With DFT (r2SCAN), we obtain for HfPt6Al [P4/mmm] an ε′(633 nm) of 4.6 and an imaginary relative permittivity (2nk) at 633 nm of 35.
With hybrid DFT (HSE06), we obtain for Sr2HCl2F [No. 115] a calculated smallest direct gap of 5.58 eV and a calculated Eg^SOC of 5.58 eV.